Relaxed structures from a DFT study of HCOOH adsorbed on Ge(100)-(2×1), with one Cl on each dimer atom

They can include metastable forms and reference structures, such as a clean host or a free molecule. Learned potentials proposed many of the starting structures, and made any amorphous part.

A slab (CCl8Ge56H18O2), relaxed in r2SCAN+rVV10 with the first 32 atoms held:
85
Lattice="11.3135 0 0 0 11.3135 0 0 0 28" pbc="T T F"
H 3.676 0.848 5.005
H 9.331 0.846 5
H 4.809 1.98 5.005
H 10.467 1.982 5
H 0.846 3.675 5
H 6.505 3.676 5.005
H 1.982 4.811 5
H 7.637 4.809 5.005
H 3.675 6.503 5
H 9.333 6.505 5.005
H 4.811 7.639 5
H 10.465 7.637 5.005
H 0.848 9.333 5.005
H 6.503 9.331 5
H 1.98 10.465 5.005
H 7.639 10.467 5
Ge 2.828 0 5.937
Ge 8.485 0 5.937
Ge 0 2.828 5.937
Ge 5.657 2.828 5.937
Ge 2.828 5.657 5.937
Ge 8.485 5.657 5.937
Ge 0 8.485 5.937
Ge 5.657 8.485 5.937
Ge 1.414 1.414 7.351
Ge 7.071 1.414 7.351
Ge 4.243 4.243 7.351
Ge 9.899 4.243 7.351
Ge 1.414 7.071 7.351
Ge 7.071 7.071 7.351
Ge 4.243 9.899 7.351
Ge 9.899 9.899 7.351
Ge 11.287 0.022 8.754
Ge 2.816 2.846 8.76
Ge 8.499 2.81 8.76
Ge 0.026 5.635 8.754
Ge 5.64 5.67 8.759
Ge 2.849 8.46 8.756
Ge 8.463 8.511 8.755
Ge 5.675 11.3 8.759
Ge 4.25 1.42 10.108
Ge 7.065 4.236 10.107
Ge 9.905 7.075 10.074
Ge 1.41 9.899 10.075
Ge 9.891 1.416 10.245
Ge 1.422 4.24 10.244
Ge 4.245 7.062 10.242
Ge 7.068 9.908 10.244
Ge 8.497 5.665 11.444
Ge 2.818 11.307 11.449
Ge 5.66 2.825 11.513
Ge 0.001 8.486 11.45
Ge 8.472 0.013 11.712
Ge 0.001 2.828 11.687
Ge 2.841 5.644 11.71
Ge 5.654 8.487 11.684
Ge 1.474 1.345 12.99
Ge 9.842 4.316 12.985
Ge 7.142 7.01 12.977
Ge 1.356 7.138 12.99
Ge 9.96 9.835 12.991
Ge 4.177 9.969 12.983
Ge 7.01 1.482 13.077
Ge 4.3 4.165 13.067
Ge 10.8 6.186 14.239
Ge 9.015 7.959 14.24
Ge 2.304 9.012 14.239
Ge 0.518 10.785 14.239
Ge 5.121 0.492 14.295
Ge 3.317 2.278 14.302
Ge 8.008 3.372 14.296
Ge 6.2 5.157 14.262
O 5.681 2.771 16.056
Cl 2.519 2.811 16.239
Cl 8.833 2.888 16.235
Cl 5.635 6.111 16.156
Cl 5.655 10.867 16.172
Cl 0.01 5.714 16.273
Cl 2.746 8.496 16.283
Cl 8.56 8.466 16.284
Cl 11.311 11.264 16.273
C 5.724 2.66 17.269
H 5.636 4.497 17.603
H 5.791 1.695 17.78
O 5.694 3.661 18.116

A slab (CCl8Ge56H18O2), relaxed in r2SCAN+rVV10 with the first 32 atoms held:
85
Lattice="11.3135 0 0 0 11.3135 0 0 0 28" pbc="T T F"
H 3.676 0.848 5.005
H 9.331 0.846 5
H 4.809 1.98 5.005
H 10.467 1.982 5
H 0.846 3.675 5
H 6.505 3.676 5.005
H 1.982 4.811 5
H 7.637 4.809 5.005
H 3.675 6.503 5
H 9.333 6.505 5.005
H 4.811 7.639 5
H 10.465 7.637 5.005
H 0.848 9.333 5.005
H 6.503 9.331 5
H 1.98 10.465 5.005
H 7.639 10.467 5
Ge 2.828 0 5.937
Ge 8.485 0 5.937
Ge 0 2.828 5.937
Ge 5.657 2.828 5.937
Ge 2.828 5.657 5.937
Ge 8.485 5.657 5.937
Ge 0 8.485 5.937
Ge 5.657 8.485 5.937
Ge 1.414 1.414 7.351
Ge 7.071 1.414 7.351
Ge 4.243 4.243 7.351
Ge 9.899 4.243 7.351
Ge 1.414 7.071 7.351
Ge 7.071 7.071 7.351
Ge 4.243 9.899 7.351
Ge 9.899 9.899 7.351
Ge 11.288 0.021 8.756
Ge 2.815 2.846 8.759
Ge 8.498 2.811 8.759
Ge 0.026 5.635 8.755
Ge 5.638 5.671 8.76
Ge 2.85 8.459 8.754
Ge 8.463 8.512 8.755
Ge 5.674 11.301 8.761
Ge 4.248 1.422 10.109
Ge 7.064 4.237 10.107
Ge 9.903 7.077 10.074
Ge 1.413 9.896 10.076
Ge 9.889 1.417 10.243
Ge 1.423 4.24 10.244
Ge 4.244 7.064 10.245
Ge 7.069 9.908 10.244
Ge 8.493 5.668 11.445
Ge 2.822 11.303 11.449
Ge 5.654 2.833 11.514
Ge 0.001 8.486 11.451
Ge 8.472 0.014 11.711
Ge 0.001 2.826 11.684
Ge 2.84 5.645 11.712
Ge 5.656 8.487 11.688
Ge 1.483 1.349 12.982
Ge 9.838 4.314 12.98
Ge 7.144 7.014 12.984
Ge 1.349 7.132 12.993
Ge 9.965 9.842 12.99
Ge 4.173 9.96 12.992
Ge 6.993 1.473 13.07
Ge 4.309 4.183 13.076
Ge 10.786 6.188 14.242
Ge 9.013 7.973 14.239
Ge 2.299 9.004 14.24
Ge 0.526 10.79 14.239
Ge 5.104 0.49 14.304
Ge 3.318 2.295 14.294
Ge 7.984 3.374 14.265
Ge 6.198 5.181 14.296
O 5.591 2.861 16.057
Cl 2.374 2.832 16.168
Cl 8.931 2.816 16.163
Cl 5.715 6.012 16.232
Cl 5.634 11.011 16.243
Cl 11.29 5.735 16.286
Cl 2.776 8.485 16.275
Cl 8.54 8.499 16.271
Cl 0.009 11.234 16.282
C 5.478 2.911 17.27
H 7.312 2.809 17.608
H 4.513 2.991 17.777
O 6.476 2.874 18.119

A slab (CCl8Ge56H18O2), relaxed in r2SCAN+rVV10 with the first 32 atoms held:
85
Lattice="11.3135 0 0 0 11.3135 0 0 0 28" pbc="T T F"
H 3.676 0.848 5.005
H 9.331 0.846 5
H 4.809 1.98 5.005
H 10.467 1.982 5
H 0.846 3.675 5
H 6.505 3.676 5.005
H 1.982 4.811 5
H 7.637 4.809 5.005
H 3.675 6.503 5
H 9.333 6.505 5.005
H 4.811 7.639 5
H 10.465 7.637 5.005
H 0.848 9.333 5.005
H 6.503 9.331 5
H 1.98 10.465 5.005
H 7.639 10.467 5
Ge 2.828 0 5.937
Ge 8.485 0 5.937
Ge 0 2.828 5.937
Ge 5.657 2.828 5.937
Ge 2.828 5.657 5.937
Ge 8.485 5.657 5.937
Ge 0 8.485 5.937
Ge 5.657 8.485 5.937
Ge 1.414 1.414 7.351
Ge 7.071 1.414 7.351
Ge 4.243 4.243 7.351
Ge 9.899 4.243 7.351
Ge 1.414 7.071 7.351
Ge 7.071 7.071 7.351
Ge 4.243 9.899 7.351
Ge 9.899 9.899 7.351
Ge 11.287 0.018 8.757
Ge 2.816 2.843 8.756
Ge 8.503 2.803 8.757
Ge 0.015 5.644 8.757
Ge 5.643 5.671 8.757
Ge 2.842 8.471 8.756
Ge 8.465 8.51 8.759
Ge 5.682 11.294 8.759
Ge 4.258 1.416 10.097
Ge 7.069 4.228 10.096
Ge 9.901 7.086 10.098
Ge 1.399 9.897 10.096
Ge 9.874 1.389 10.248
Ge 1.408 4.236 10.225
Ge 4.256 7.084 10.226
Ge 7.088 9.916 10.253
Ge 8.483 5.657 11.449
Ge 2.829 11.311 11.448
Ge 5.686 2.8 11.496
Ge 11.285 8.515 11.497
Ge 2.834 5.663 11.645
Ge 11.295 2.81 11.662
Ge 5.672 8.501 11.687
Ge 8.48 11.308 11.768
Ge 1.459 1.347 12.971
Ge 4.299 4.198 12.953
Ge 9.832 4.287 12.971
Ge 7.144 7.016 12.995
Ge 1.37 7.128 12.953
Ge 4.188 9.972 12.995
Ge 7.01 1.462 13.121
Ge 9.947 9.839 13.122
Ge 3.294 2.368 14.201
Ge 6.143 5.164 14.226
Ge 10.853 6.122 14.202
Ge 2.336 8.971 14.226
Ge 5.036 0.569 14.276
Ge 7.946 3.414 14.266
Ge 9.053 7.864 14.277
Ge 0.586 10.775 14.265
O 8.392 11.219 15.322
Cl 2.767 2.947 16.204
Cl 0.117 5.595 16.205
Cl 5.574 5.672 16.238
Cl 2.844 8.403 16.238
Cl 5.119 0.132 16.392
Cl 8.468 3.214 16.357
Cl 8.615 7.947 16.393
Cl 0.39 11.3 16.356
C 8.186 11.013 16.505
H 7.461 10.293 16.881
H 9.434 0.94 17.123
O 8.797 0.307 17.5

A slab (CCl8Ge56H18O2), relaxed in r2SCAN+rVV10 with the first 32 atoms held:
85
Lattice="11.3135 0 0 0 11.3135 0 0 0 28" pbc="T T F"
H 3.676 0.848 5.005
H 9.331 0.846 5
H 4.809 1.98 5.005
H 10.467 1.982 5
H 0.846 3.675 5
H 6.505 3.676 5.005
H 1.982 4.811 5
H 7.637 4.809 5.005
H 3.675 6.503 5
H 9.333 6.505 5.005
H 4.811 7.639 5
H 10.465 7.637 5.005
H 0.848 9.333 5.005
H 6.503 9.331 5
H 1.98 10.465 5.005
H 7.639 10.467 5
Ge 2.828 0 5.937
Ge 8.485 0 5.937
Ge 0 2.828 5.937
Ge 5.657 2.828 5.937
Ge 2.828 5.657 5.937
Ge 8.485 5.657 5.937
Ge 0 8.485 5.937
Ge 5.657 8.485 5.937
Ge 1.414 1.414 7.351
Ge 7.071 1.414 7.351
Ge 4.243 4.243 7.351
Ge 9.899 4.243 7.351
Ge 1.414 7.071 7.351
Ge 7.071 7.071 7.351
Ge 4.243 9.899 7.351
Ge 9.899 9.899 7.351
Ge 11.297 0.014 8.756
Ge 8.494 2.815 8.759
Ge 2.811 2.853 8.759
Ge 0.029 5.636 8.756
Ge 5.633 5.674 8.759
Ge 2.85 8.456 8.756
Ge 8.471 8.501 8.756
Ge 5.67 11.304 8.758
Ge 4.248 1.435 10.104
Ge 7.051 4.238 10.106
Ge 9.916 7.071 10.089
Ge 1.413 9.882 10.088
Ge 9.903 1.422 10.226
Ge 7.062 9.895 10.226
Ge 1.436 4.261 10.252
Ge 4.225 7.048 10.253
Ge 8.492 5.656 11.444
Ge 2.829 11.306 11.439
Ge 5.615 2.87 11.521
Ge 0.028 8.457 11.484
Ge 8.481 0.003 11.655
Ge 0.011 2.843 11.671
Ge 5.644 8.473 11.673
Ge 2.831 5.655 11.77
Ge 9.953 9.843 12.949
Ge 1.479 1.354 12.964
Ge 7.014 1.472 12.967
Ge 9.848 4.311 12.986
Ge 7.132 7.006 12.971
Ge 4.175 9.952 12.982
Ge 1.357 7.128 13.103
Ge 4.282 4.203 13.166
Ge 5.172 0.485 14.225
Ge 8 3.313 14.227
Ge 8.976 8.005 14.219
Ge 0.475 10.828 14.211
Ge 3.353 2.215 14.273
Ge 6.267 5.131 14.278
Ge 10.726 6.203 14.268
Ge 2.277 9.081 14.259
O 2.862 5.652 15.354
Cl 11.188 0 16.219
Cl 8.513 2.759 16.242
Cl 8.485 8.598 16.227
Cl 5.732 11.289 16.239
Cl 2.722 2.285 16.343
Cl 6.174 5.746 16.351
Cl 10.959 5.685 16.354
Cl 2.802 8.899 16.355
C 3.085 5.412 16.527
H 3.768 4.637 16.872
H 1.952 6.732 17.214
O 2.545 6.037 17.552
